Simulation summary

At the ωB97M-V/SMD//B3LYP-D4 level, the aqueous cleavage of the Ge-Si bond of GeH2(SiH3)-SiH3 (a cluster model of SiGe) by NH2O⁻ (3 further explicit waters, etchant at 1 mol/L, direct path with no adduct) (remark: this method missed its lab check; no saddle was found, so a constrained structure stands in for it) shows a Gibbs free energy of the first transition state (Ge-O bond formation and Ge-Si bond cleavage) relative to the separated reactants at 25 °C of 106.2 kJ mol⁻¹.
According to PBEsol ΔSCF on r2SCAN+rVV10 geometries, a C atom (bonded to 3 H and C) of intact adsorbed HexSH on pristine Mo(110) (coverage 0.89 × 10¹⁴ cm⁻²) (remark: its lab check passed, but had no case like this; at best metastable, as a reacted form is lower; the hole is probably overscreened in this small cell) has a C 1s core-level binding energy relative to E_F (calibrated against one experimental peak) of 284.91 eV.